GGA-PBEsol gives anti-site disordering in NiSi (No. 62) (long-range order parameter S = 0.90, with 1 fully ordered and 0 fully disordered) a typical Ni–Ni nearest-neighbor distance of 2.60 Å, a typical distance d(Ni–Si) to the closest Si atom of 2.27 Å and a typical Si–Si nearest-neighbor distance of 2.60 Å.